Computed values

GeSb2Te4, sheet, +1% uniaxial strain in its plane, at right angles to a shortest lattice vector / HSE06@PBE (remark: doubtful) / conduction band minimum below the vacuum level 4.1 eV
ordered WS0.5Se1.5, atomically thin sheet, uniaxial strain of +3% in the sheet plane, transverse to the shortest primitive vector / PBEsol (remark: doubtful) / conduction band minimum below the vacuum level 3.7 eV
ordered MoSe0.5Te1.5, atomically thin sheet, uniaxial strain ε_xx = +1%, x ∥ shortest lattice vector / PBE (remark: doubtful) / conduction band minimum below the vacuum level 4.0 eV
SnPtS2Se2, atomically thin sheet, uniaxial strain of +2% in the sheet plane, transverse to the shortest primitive vector / r2SCAN (remark: doubtful) / conduction band minimum below the vacuum level 4.6 eV
AsSbSTe2, atomically thin sheet / LAK (remark: doubtful) / conduction band minimum below the vacuum level 5.1 eV
Sb2Ge3O9, atomically thin sheet, uniaxial strain of +1.5% in the sheet plane, transverse to the shortest primitive vector / PBEsol / conduction band minimum below the vacuum level 2.4 eV
hafnium disulfide (HfS2), atomically thin sheet, biaxial in-plane strain ε = +0.75% / PBEsol / conduction band minimum below the vacuum level 5.2 eV
AgBiCl4, atomically thin sheet / LDA / conduction band minimum below the vacuum level 4.8 eV
ordered W0.5Mo0.5S2, atomically thin sheet, uniaxial strain of +2% in the sheet plane, transverse to the shortest primitive vector / PBE / conduction band minimum below the vacuum level 4.1 eV
ordered In0.5Ga0.5Te, atomically thin sheet / HSE06@PBE (remark: doubtful) / conduction band minimum below the vacuum level 3.6 eV
ordered Sn0.5Ge0.5Se0.5Te0.5, atomically thin sheet, ε = +1.6% along the shortest lattice translation, zero transverse strain / rev-vdW-DF2 (remark: doubtful) / conduction band minimum below the vacuum level 3.5 eV
ordered Sn0.5Ge0.5Se1.25S0.75, atomically thin sheet / HSE06@PBE (remark: doubtful) / conduction band minimum below the vacuum level 5.4 eV
CdSnO2, atomically thin sheet / HSE06@PBE / conduction band minimum below the vacuum level 3.2 eV
ordered SnS0.5Se0.25Te0.25, atomically thin sheet / PBEsol / conduction band minimum below the vacuum level 3.4 eV
ordered W0.5Mo0.5O3, atomically thin sheet, uniaxial strain ε_xx = -1.2%, x ∥ shortest lattice vector / r2SCAN (remark: doubtful) / conduction band minimum below the vacuum level 6.9 eV
WTe2, sheet, -0.8% biaxial strain in its plane / PBEsol / conduction band minimum below the vacuum level 3.5 eV
BiSbI6, sheet, -0.8% biaxial strain in its plane / PBEsol / conduction band minimum below the vacuum level 3.9 eV
HfSSe, atomically thin sheet / HSEsol (remark: doubtful) / conduction band minimum below the vacuum level 4.8 eV
ZrSnS4, atomically thin sheet / LDA / conduction band minimum below the vacuum level 6.6 eV
germanium selenide (GeSe), atomically thin sheet, biaxial in-plane strain ε = -0.8% / HSE06@PBE / conduction band minimum below the vacuum level 3.1 eV
Mo2SeS3, sheet / LDA (remark: doubtful) / conduction band minimum below the vacuum level 4.0 eV
CaSn3O4, atomically thin sheet / HSE06@PBE (remark: doubtful) / conduction band minimum below the vacuum level 3.1 eV
MgI2, sheet / PBEsol / conduction band minimum below the vacuum level 2.8 eV
SnCdSSe, atomically thin sheet / LAK (remark: doubtful) / conduction band minimum below the vacuum level 3.4 eV